First-principles data

Task: estimate the transition-state theory on r²SCAN+rVV10 result for the reaction O-[C5H13O2Si]* + MoF6 → O-MoF5* + [C5H13O2Si]F at a full inhibitor layer of trimethoxy(propyl)silane (bound by Si(nPr)(OMe)3 + H* → SiC5H13O2* + CH4O; 2.8 per nm²) on a-SiO₂ slab with 4.1 surface OH per nm² (1.45 nm² supercell, gas pressure 10 Pa) (remark: not checked against measurements; an unconfirmed saddle; one patch of a glass that a learned potential made; the slab has a lower form; with estimated vibrations).
Answer: Arrhenius activation energy of the reaction from the adsorbed state (400 °C) 1.33 eV, log10 of the prefactor of the reaction from the adsorbed state in s⁻¹ (400 °C) 12.4, log10 of the rate constant of the reaction from the adsorbed state in s⁻¹ (400 °C) 2.4, log10 of the reverse rate constant in s⁻¹ (400 °C) 4.9 and log10 of the reaction probability per collision (400 °C) -11.6